Compound & System & Functional & Remark & Molecular adsorption energy (negative if bound) [eV] \\
\hline
bare Ru(0001) slab & bis(ethylcyclopentadienyl)ruthenium adsorbed on a full inhibitor layer of diethyl sulfide (bound by Et2S → C2H5S* + C2H5*; 2.5 per nm²), 1.57 nm² cell & rev-vdW-DF2//r2SCAN+rVV10 & not checked against measurements & -0.71 \\